Compound  Space group  Case  Theory  Remark  Result
Ni₂CuIn₂  P3̄m1, #164  (101̄0) face, 10.7 Å film  N12  -  workfunction 3.9 eV
SrPb₂Te₃  P3̄m1, #164  Sr_Pb[0] defect, 24-atom cell  r2SCAN+rVV10  -  calculated largest energy gap near the Fermi level 1.748 eV; calculated E_gap (HOMO-LUMO) 1.748 eV
CsMgZn₃P₃  Pmm2, #25  -  LDA  -  reciprocal of the direction-averaged inverse hole effective mass 0.377 m_0
Al₂PAs  Pmn2₁, #31  (100) face, 3.9 Å film  PET-OMAD-S (machine-learned potential)  -  surface formation energy 0.7 J/m^2
Rh₂PdSb  I4/mmm, #139  v_Sb[0] defect, 32-atom cell, from the pure elements  optB88-vdW  doubtful: it includes the strain energy of another functional's geometry  ΔEf 1.9 eV
MnCoPt2Ni2  P2/m  (001) surface, 19.0 Å film  HSE06  -  calculated band-gap energy 0.0 eV
SrAu₂ZnGa  I4̄m2, #119  -  HSEsol  -  density of states N(E) averaged over approximately EF ± 0.4 eV 0.406 states/eV per atom
SrTl₃  Pm3̄m, #221  (111) face, 8.4 Å film  vdW-DF3-opt1  doubtful: it includes the strain energy of another functional's geometry  surface formation energy 0.6 J/m^2
ScZr₂InN  P4/mmm, #123  Oᵢ[0] defect, 30-atom cell, from the pure elements  MACE-MPA-0 (machine-learned potential)  doubtful  ΔEf -4.0 eV
MnPt₃  P6₃/mmc, #194  (0001) face, 6.8 Å film  PBEsol+DMFT  -  max. long-lived d moment (PM state) 4.031 μ_B; instantaneous d-shell moment (maximum over sites) 4.124 μ_B
TiBi  P213  -  MS2  -  density of states N(E) averaged over approximately EF ± 0.4 eV 0.673 states/eV per atom
SiSn  Fmmm  neutral Sn vacancy, 32-atom cell, Sn-rich  HSE06  doubtful: it includes the strain energy of another functional's geometry  ΔEf 1.9 eV